r2SCAN ΔSCF gives a vacant As site (Vac_As) in zinc-blende GaAs (charge +3, atom: As with 4 Ga at 2.39 to 2.50 Å, 4.1 Å from the defect) (remark: such values missed their lab check; one k-point can split like atoms by about 0.3 eV) an As 3d XPS chemical shift relative to the defect-free host of 0.77 eV, an initial-state As 3d binding-energy shift with respect to the pristine crystal of 0.78 eV and a ΔE_B(As 3d) due to final-state effects (vs. the pristine host) of -0.01 eV.